[GGA-PBE] Ni2Al3In3 (P2/m) (remark: doubtful: the cell and its end members may not have kept one structure): ΔE_mix vs. R-3m NiAl3 and R-3m NiIn3 = 119.0 meV atom⁻¹